Computed values

MgPdV2O6 (C2/m) by r2SCAN+U → enthalpy of formation -2.15 eV atom⁻¹
potassium iron oxide K13Fe17O32 (I-4, #82) by r2SCAN+U → enthalpy of formation -1.74 eV atom⁻¹
cadmium telluride CdTe2 (Pa-3, #205) by r2SCAN+rVV10 → net magnetization 0.00 μB per atom
Hf-V-Pd-Sn compound Hf3VPd4Sn4 (P-43m, #215) by DFT (r2SCAN) → net magnetization 0.09 μB per atom
ThZrNbSb (Cmcm) by DFT (r2SCAN) → density ρ 8.95 g/cc, formation energy with respect to competing phases 133 meV/atom, cohesive energy (E_coh) 5.61 eV atom⁻¹, Fermi-level density of states 1.10 per eV per atom
LaTe3 (lanthanum tritelluride) (Cmcm, #63) by r2SCAN+rVV10 → enthalpy of formation -1.25 eV atom⁻¹
scandium titanium silicide Sc2TiSi (Pbcm, #57) by DFT (r2SCAN) (remark: the magnetic order is undecided) → net magnetization 0.23 μB per atom
magnesium aluminum selenide MgAl2Se4 (R-3m, #166), start: r²SCAN by G₀W₀@r2SCAN → smallest direct energy gap from single-shot GW with r²SCAN orbitals and eigenvalues 2.83 eV, direct QP gap minus fundamental QP gap (G_0W_0 from r2SCAN) 0.00 eV
strontium copper manganese oxide SrCuMn2O5 (Pnma, #62) by DFT (r2SCAN) → cell volume per atom 11.6 Å3/atom
indium germanide In2Ge (P63/mmc, #194) by DFT (r2SCAN) → density ρ 6.61 g/cc, formation energy with respect to competing phases 141 meV/atom, cohesive energy (E_coh) 2.75 eV atom⁻¹, Fermi-level density of states 0.44 per eV per atom
indium germanide In3Ge2 (P321, #150), without spin polarization by DFT (r2SCAN) → density ρ 6.03 g/cc, cohesive energy (E_coh) 2.97 eV atom⁻¹, Fermi-level density of states 0.404 per eV per atom
cesium cadmium arsenide CsCdAs (P-6m2, #187), without spin polarization by r2SCAN+rVV10 → cell volume per atom 34.2 Å3/atom
barium yttrium indium antimonide Ba3YInSb4 (C2/m, #12) by DFT (r2SCAN) → density ρ 5.48 g/cc, formation energy with respect to competing phases 79 meV/atom, cohesive energy (E_coh) 3.65 eV atom⁻¹
strontium manganese oxide SrMn3O4 (P63mc, #186) by r2SCAN+U → net magnetization 0.00 μB per atom
layered cesium antimony iodide(10-10) slab by DFT (r2SCAN) → surface energy γ 0.09 J/m^2
yttrium manganese oxide Y3MnO6 (P21/c, #14) by r2SCAN+U → enthalpy of formation -3.41 eV atom⁻¹
CrSi (chromium monosilicide) (I41md, #109) by DFT (r2SCAN) → maximum local magnetic moment 1.05 μB, magnetization 0.00 T, absolute value of the spin polarization at E_F 0.00 %, min(E_non-FM) − E_FM -17 meV per magnetic atom
calcium magnesium rhodium oxide CaMgRh2O5 (C2/m, #12) by DFT (r2SCAN) → density ρ 6.06 g/cc, formation energy with respect to competing phases 55 meV/atom, cohesive energy (E_coh) 5.11 eV atom⁻¹
gold scandium ruthenium oxide Au2ScRuO6 (P1, #1) by DFT (r2SCAN) → maximum local magnetic moment 1.40 μB, magnetization 0.00 T, absolute value of the spin polarization at E_F 0.00 %, min(E_non-FM) − E_FM -84 meV per magnetic atom
W-Cu-Sn compound W2CuSn (Pm, #6) by DFT (r2SCAN) → cell volume per atom 18.4 Å3/atom
MoMn2As2 (Cm) by r2SCAN+rVV10 → net magnetization 0.68 μB per atom
TlNiInI6 (P-1) by r2SCAN+U → density ρ 4.51 g/cc, formation energy with respect to competing phases 28 meV/atom
Mg3Si4(BF4)6F16 (P-3, #147), gap: G0W0, wavelength: 150, thickness: 500 by r2SCAN with independent particles and G0W0's gap, where absorption reaches 1 per μm (remark: 0.33 eV above the gap) → photon energy at which the absorption coefficient reaches 1 μm⁻¹ 14.27 eV
Sc2RhO5 (C2/c) by hybrid DFT (HSE06) → enthalpy of formation -2.56 eV atom⁻¹
lithium iron fluoride Li2FeF4 (Pbam, #55) by r2SCAN+U (remark: the magnetic order is undecided) → maximum local magnetic moment 3.43 μB, magnetization 0.62 T, min(E_non-FM) − E_FM 0.0 meV per magnetic atom
Mo3Al4B2 (C2) by DFT (r2SCAN) → theoretical energy gap 0.00 eV
Ho-Ni-Pb compound HoNiPb5 (P2/m, #10) by DFT (r2SCAN) → density ρ 10.86 g/cc, formation energy with respect to competing phases 45 meV/atom, Fermi-level density of states 0.55 per eV per atom
strontium calcium silver fluoride SrCaAgF5 (P21/c, #14) by DFT (r2SCAN) → cell volume per atom 14.5 Å3/atom
Mn-Al compound MnAl12 (Im-3, #204), (310) facet by DFT (r2SCAN) → WF 4.17 eV
Ag2OF2 (I-4m2, #119) by DFT (r2SCAN) → enthalpy of formation -0.76 eV atom⁻¹
Pd-Au-Al compound Pd8AuAl2 (C2/m, #12), (010) facet by DFT (r2SCAN) → surface energy γ 1.58 J/m^2
Hf-Nb-Fe-Al compound HfNb3Fe4Al16 (P4/mmm, #123) by DFT (r2SCAN) → cell volume per atom 14.9 Å3/atom